{"formula": "Mg-doped rutile TiO2 with 1 Mg replacing Ti and 1 O vacancy per 8 formula units", "case": "lowest-energy configuration found, (001) film under 0% biaxial strain, space group Cm, ideal rutile axes with a ≤ b", "xc": "LDA", "remark": "not checked against measurements", "lattice parameter a [Å]": 4.565, "lattice constant b [Å]": 4.565, "length of lattice vector c [Å]": 2.952, "cell volume per formula unit [Å3]": 30.76, "maximum deviation of the cell angles from 90° [deg]": 1.5}
{"formula": "ion-pair production in the gas phase (e + H2SO4 → SO2(OH)⁺ + OH⁻ + e)", "case": "parent molecule: sulfuric acid", "xc": "PBE0-D3(BJ)//ωB97X-D3(BJ)", "remark": "not checked against measurements", "thermodynamic energy threshold E_thr at 0 K [eV]": 11.80}
{"formula": "amorphous InGaZnO4 generated with a cooling rate of 3 K/ps", "case": "O atom (bonded to 3 In and 1 Ga; 2.88 Å from the defect) at an O vacancy holding one H (charge -1; as H on metal; the missing O was bonded to 3 Ga; nearest metals Ga at 1.9 Å, Ga at 2.4 Å, Ga at 2.5 Å, Ga at 2.7 Å and Zn at 3.4 Å)", "xc": "LAK on r2SCAN geometries", "remark": "such values missed their lab check; a learned potential made the glass; it may ionize in a larger cell; metals trap two of the electrons, and in HSE06 such forms are almost never as stable as charge +1", "¹⁷O quadrupole coupling constant (C_Q) [MHz]": 2.19}
{"formula": "amorphous MoO3 with 4.1 OH per nm² (a model of molybdenum's native oxide)", "case": "reaction H2 → H* + H*, 1.46 nm² cell, gas at 10 Pa", "xc": "transition-state theory on optB88-vdW//r2SCAN+rVV10", "remark": "r2SCAN+rVV10 missed its lab check on barriers; one patch of a glass that a learned potential made; the product can fall back, so it assumes a further step that takes 1 s; with estimated vibrations", "log10 of the net turnover frequency in s⁻¹ at 150 °C, neglecting competing reactions": -24.8, "log10 of the net turnover frequency in s⁻¹ at 250 °C, neglecting competing reactions": -22.2, "log10 of the net turnover frequency in s⁻¹ at 350 °C, neglecting competing reactions": -20.5, "log10 of the net turnover frequency in s⁻¹ at 450 °C, neglecting competing reactions": -19.3}
{"formula": "hcp Ru(0001) / Ta-terminated CuAl2-type Ta2Si(110) junction", "case": "stack order bottom → top, 13:4 coincidence-lattice match, strained by at most 1.8%, twist angle 15° between consecutive crystals' close-packed rows", "xc": "RPBE", "remark": "the same calculation in r2SCAN missed its lab check; an idealized interface; a lower structure may exist", "work of adhesion between the lower Ru and the upper Ta2Si [J/m2]": 3.70}
{"formula": "A15 Nb3Ga", "sg": "Pm-3n", "case": "r2SCAN structure", "xc": "r2SCAN + Boltzmann transport with a constant mean free path", "remark": "this method missed its lab check; the lattice has imaginary phonons at 295 K in one or more functionals; the mean Hall coefficient's sign depends on the scattering that is assumed; the bands' parts of the mean Hall coefficient nearly cancel, so unequal scattering could change even its sign", "ordinary RH at 295 K (low-field limit, negative if electron-like) [×10⁻¹⁰ m³/C]": -0.894}
{"formula": "bare W(110)", "case": "reaction C7H5O* + H2O → benzaldehyde + OH* at a full inhibitor layer of benzaldehyde (bound by benzaldehyde → C7H5O* + ½ H2; 2.0 per nm²), 1.48 nm² cell, gas at 10 Pa", "xc": "transition-state theory on r2SCAN+rVV10", "remark": "this method missed its lab check on layers' densities and losses", "decadic logarithm of the reverse reaction rate constant, k in s⁻¹, at 250 °C": 0.0, "activation energy from the local Arrhenius slope for gaseous product desorption at 250 °C [eV]": 4.90, "log10 of the pre-exponential of the product desorption step in s⁻¹ at 250 °C": 20.8, "log10(k_des/s⁻¹) of the gaseous product at 250 °C": -26.4, "decadic logarithm of the reaction probability per incident molecule at 250 °C": -29.2}
{"formula": "reaction CClBr2(g) + e⁻ → CBr2(g) + Cl⁻(g)", "xc": "r2SCAN-D4//ωB97X-D3(BJ)", "remark": "not checked against measurements", "thermodynamic energy threshold E_thr at 0 K [eV]": -0.46}
{"formula": "dissociative electron attachment to gas-phase AlH2(NiPr2) yielding AlH(NiPr2)⁻ + H", "xc": "r2SCAN-D4//ωB97X-D3(BJ)", "remark": "not checked against measurements", "thermodynamic energy threshold E_thr at 0 K [eV]": 2.46}
{"formula": "gas-phase protolytic ligand exchange between TiI4 and (CH3)2NNH2 forming Ti(CH3N(CH3)NH)I3 and HI", "xc": "ωB97X-D3(BJ)", "activation entropy at 298 K and 1 bar relative to the separated reactants on the singlet surface [J/(mol K)]": -183.6, "ΔE_ZPE (singlet TS minus separated reactants) [kJ/mol]": 1.0}
{"formula": "HfZrO4", "sg": "No. 4", "case": "S dopant on an O site, ordered alloy, Wyckoff position 2a, neighbors: 2 Zr + 1 Hf + 1 O, mean distance 2.21 Å", "xc": "HSE06", "nearest-neighbour S–O distance, charge state +4 [Å]": 1.57, "off-centre displacement of the S atom at charge +4 [Å]": 1.23, "nearest-neighbour S–O distance, charge state +2 [Å]": 1.67, "off-centre displacement of the S atom at charge +2 [Å]": 0.28, "nearest-neighbour S–Zr distance, charge state 0 [Å]": 2.38, "off-centre displacement of the S atom at charge 0 [Å]": 0.44}
{"formula": "single gas-phase pair of neutral N and Pd atoms", "case": "lowest-lying state found, classical elastic scattering, repulsive part of the interaction, vs. relative kinetic energy", "xc": "scalar-relativistic LDA", "remark": "not checked against measurements", "σMT(E = 100 eV) [Å²]": 2.43, "σMT(E = 300 eV) [Å²]": 1.50, "σMT(E = 1000 eV) [Å²]": 0.769, "σMT(E = 3000 eV) [Å²]": 0.345}
{"formula": "a-In-Ga-O (cation ratio In:Ga = 1:5)", "case": "O atom (bonded to 3 Ga; 3.16 Å from the defect) at an O vacancy holding one H (charge -1; as H on metal; the missing O was bonded to 3 Ga; nearest metals Ga at 1.8 Å, Ga at 1.9 Å, Ga at 2.2 Å, Ga at 3.3 Å and Ga at 3.9 Å)", "xc": "r²SCAN", "remark": "such values missed their lab check; a learned potential made the glass; metals trap two of the electrons, and in HSE06 such forms are almost never as stable as charge +1", "¹⁷O quadrupole coupling constant (C_Q) [MHz]": -4.53, "asymmetry ηQ of the quadrupole coupling tensor": 0.33}
{"formula": "a-In-Zn-O (cation ratio In:Zn = 1:2)", "case": "O atom (bonded to 1 In and 3 Zn; 3.58 Å from the defect) at an O vacancy holding one H (charge +1; as H on metal; the missing O was bonded to 2 In and 2 Zn; nearest metals Zn at 2.0 Å, Zn at 2.1 Å, In at 2.1 Å, In at 2.4 Å and Zn at 3.4 Å)", "xc": "r²SCAN", "remark": "not checked against measurements; a learned potential made the glass; without the cell's charged background, about 0.2 eV higher per unit of positive charge; with the core hole its sign may differ", "initial-state O 1s binding energy relative to the average for oxygen in the defect-free film [eV]": 0.58, "change in the atom's initial-state O 1s binding energy on introducing the defect [eV]": 0.22}
{"formula": "(101)-oriented α-cristobalite SiO2 with a single-silanol surface concentration of 4.9 × 10¹⁴ cm⁻²", "case": "N atom (in C12H33N4Ti; bonded to 2 C and Ti; N-C 1.45 to 1.46 Å, N-Ti 1.90 Å; one of 2 alike) of reacted Ti(NEtMe)4 (turned into C12H33N4Ti (with H from the slab, on O)), 0.61 nm⁻² coverage", "xc": "r2SCAN ΔSCF on r2SCAN+rVV10 geometries", "remark": "not checked against measurements; other products may be lower", "core-level N 1s binding-energy shift (relative to N bonded to 2 C and Ti in gaseous Ti(NEtMe)4) [eV]": 0.33, "initial-state part of the N 1s shift (relative to N bonded to 2 C and Ti in gaseous Ti(NEtMe)4) [eV]": 1.02, "final-state (screening) part of the N 1s shift (relative to N bonded to 2 C and Ti in gaseous Ti(NEtMe)4) [eV]": -0.69}
{"formula": "alpha-Al2O3", "case": "C dopant on an Al site next to a Si dopant on an Al site, charge 0, C3 symmetry, local vibrational mode: the only one", "xc": "PBEsol at r2SCAN's lattice", "remark": "its lab check passed, but had no case like this", "harmonic frequency [1/cm]": 943}
{"formula": "hydroxyl-terminated monoclinic ZrO2(-111) with 4.5 bridging OH/nm², loaded with 0.8 HF/nm²", "case": "1.33 nm² surface cell", "xc": "r2SCAN+rVV10", "remark": "a rebuilt layer, which a real surface needn't reach", "mean Bader charge of added H bonded to 1 O [e]": 0.61, "d(H-O), mean for added H bonded to 1 O [Å]": 0.966}
{"formula": "In_3 supported on bare W2N(001) with the tetragonal β-Mo2N structure", "case": "lowest-energy geometry found, no chemical reaction with the support", "xc": "r2SCAN+rVV10", "remark": "this method missed its lab check; the program warned about an electronic state; the slab's magnetism may be an artefact; the surface is metastable, as it has a lower form", "energy per atom to break the cluster up completely into isolated adatoms on the surface [eV]": 0.01, "E_(N−1) + E1 − EN (adsorbed clusters and isolated adatom) [eV]": 0.26, "cohesive energy per atom of the adsorbed cluster, including its bonding to the surface, vs. free atoms (positive = bound) [eV]": 3.52}
{"formula": "a-In-Zn-O (cation ratio In:Zn = 1:1)", "case": "O atom (bonded to 2 In and 2 Zn at 1.97 to 2.25 Å), pristine, quenched model 1", "xc": "LAK on r2SCAN geometries", "remark": "such values missed their lab check; a learned potential made the glass", "¹⁷O quadrupole coupling constant (C_Q) [MHz]": 0.67}
{"formula": "gaseous WCl5(AsH3)⁺", "case": "cation of: (arsine)pentachlorotungsten", "xc": "ωB97M-V//ωB97X-D3(BJ)", "ground-state spin multiplicity (2S + 1)": 1}
{"formula": "adsorbate-free Y2O3(111) (bixbyite)", "case": "reaction Y* + SiCl4(g) → [1 Si in Y's place, with 1 Cl adsorbed]* + YCl3(g) at a top Y atom (originally bonded to 5 O), 1.94 nm² surface cell", "xc": "r2SCAN+rVV10", "remark": "not checked against measurements", "reaction energy ΔE of the surface conversion [eV]": -1.90}
{"formula": "bare Pt(111)", "case": "one impact of a neutral 6.8 eV Xe atom, incident at 30° from the normal, on a line that passes 1.91 Å from Pt at the top and 0.58 Å from Pt at the top, slab at 0 K", "xc": "r2SCAN molecular dynamics", "remark": "not checked against measurements; one trajectory, not a mean", "reflected Xe kinetic energy [eV]": 2.20, "kinetic energy of reflected xenon normalised to its impact energy (E/E0) [%]": 32.4, "exit angle of the scattered Xe from the surface normal [deg]": 33, "scattering angle θ of reflected xenon (from the direction of incidence) [deg]": 118}
{"formula": "Na/F co-doped SrTiO3 perovskite (1 Na replacing Sr and 1 F replacing O per 4 f.u.)", "case": "lowest-energy configuration found, zero stress, space group Cm, pseudocubic axes with a ≤ b ≤ c", "xc": "GGA-PBEsol", "remark": "not checked against measurements; its symmetry isn't settled; omits the quantum motion that keeps real SrTiO3 non-polar; includes local shifts around the defects", "average polar shift of Ti in the a direction [Å]": 0.081, "mean Ti polar displacement ⟨ub⟩ [Å]": 0.000, "c component of the average Ti polar displacement [Å]": 0.100}
{"formula": "AlN(0001) with three NH2 and one NH3 per four surface Al atoms", "case": "reaction N-H* + MoCp2H2 → N-MoH(C5H5)2* + H2 (MoCp2H2 = bis(cyclopentadienyl)dihydridomolybdenum), at a gas pressure of 10 Pa, in a 1.00 nm² simulation cell", "xc": "transition-state theory on HSE06-D3(BJ)//r2SCAN+rVV10", "remark": "r2SCAN+rVV10 missed its lab check on sticking probabilities; a higher saddle may lie on the way; an upper limit; the polar slab has an unscreened field; with estimated vibrations", "log10 k_fwd (k_fwd in s⁻¹, adsorbed reactant) at 250 °C": -23.6}
{"formula": "hydrogenated amorphous silicon carbon nitride (SiCN:H) with 39 at.% H (model composition Si36N22C28H54)", "case": "reaction Si-H + HBr → Si-Br + H2 of one molecule with one Si-H bond, at one 1.5 Å bond picked as typical, with the attacked Si bonded to 1 H, 1 N and 2 C, and the leaving H to 1 Si, with the molecule beside it, before it reacts", "xc": "r2SCAN+rVV10", "remark": "the glass is a bond-switching model", "internuclear distance r between the attacked silicon and the leaving hydrogen [Å]": 1.50, "distance from the molecule-derived Br to the attacked Si site [Å]": 4.76, "Br(molecule)–H(transferred) distance [Å]": 1.46, "H(leaving)–H(transferred) distance [Å]": 2.74}
{"formula": "amorphous In-Ga-Zn oxide (In:Ga:Zn = 4:1:1)", "case": "Ga atom (bonded to 6 O at 1.88 to 2.30 Å), defect-free, quenched sample 4", "xc": "HSE06 on r2SCAN geometries", "remark": "such values missed their lab check; a learned potential made the glass", "gallium-71 quadrupolar coupling C_Q [MHz]": -22.9}
{"formula": "an O vacancy in amorphous In-Ga oxide (In:Ga = 1:2)", "case": "180-atom sample no. 4", "xc": "r²SCAN", "remark": "a learned potential made the glass; not checked against measurements; corrected for the glass's own relaxation", "migration energy for long-range transport measured from the global-minimum site, charge state +2 [eV]": 1.17}
{"formula": "the gas-phase reaction ZnMe(NEt2) → ZnHMe + EtN=CHMe", "xc": "transition-state theory on ωB97M(2)//PBE0-D3(BJ)", "remark": "not checked against measurements", "lg(k∞/s⁻¹) at T = 200 °C": -5.9, "lg(k∞/s⁻¹) at T = 300 °C": -2.5, "lg(k∞/s⁻¹) at T = 400 °C": 0.0}
{"formula": "amorphous In-Ga-Zn oxide (In:Ga:Zn = 1:3:6)", "case": "O atom (bonded to 1 In, 1 Ga and 2 Zn; to 1 In, 1 Ga and 1 Zn without the defect; 3.15 Å from the defect) at an O vacancy (charge 0; the missing O was bonded to 1 In, 1 Ga and 2 Zn; nearest metals Ga at 1.7 Å, Zn at 1.7 Å, Zn at 1.9 Å, In at 2.8 Å and Ga at 3.5 Å)", "xc": "HSE06 on r2SCAN geometries", "remark": "such values missed their lab check; a learned potential made the glass", "¹⁷O quadrupole coupling constant (C_Q) [MHz]": 3.66}
{"formula": "TiN", "sg": "No. 225", "case": "[210] tensile deformation with full transverse and shear relaxation", "xc": "r²SCAN", "true stress at 1% elongation [GPa]": 4.99, "true stress at 2.5% elongation [GPa]": 11.7, "true stress at 5% elongation [GPa]": 21.0, "true stress at 7.5% elongation [GPa]": 28.2, "true stress at 10% elongation [GPa]": 33.3}
{"formula": "As2Se3 in the amorphous state", "case": "reaction As-Se + H2O → As-OH + H-Se of one molecule with one As-Se bond, attack on the As of an AsSe3 unit at one 2.52 Å bond chosen for a low saddle point, leaving Se shared by 2 As with a bridging angle of 87°", "xc": "r2SCAN+rVV10", "remark": "this method missed its lab check on reaction energies; a learned potential made the glass; includes a lasting rearrangement of the glass", "reaction Gibbs energy at 25 °C and 1 bar partial pressure of each gas [eV]": 0.61, "reaction Gibbs energy at 400 °C and 1 bar partial pressure of each gas [eV]": 1.15, "reaction Gibbs energy at 900 °C and 1 bar partial pressure of each gas [eV]": 1.82}
{"formula": "W at the Σ5 (310)[001] symmetric tilt grain boundary in bcc Mo", "case": "substituting for Mo, 6.37 solute atoms per nm²", "xc": "r2SCAN + Landauer transport", "remark": "this method missed its lab check on pure metals' clean boundaries; the solute hardly binds there; the solute's site lies off the boundary plane; may not be converged", "ΔRA relative to the clean boundary [fΩ m²]": 0.033, "areal resistance [fΩ m²]": 0.701, "1 − T̄ (T̄ = mean electron transmission probability) [%]": 46.3, "areal Landauer conductance [×10¹⁵ S/m²]": 0.6598}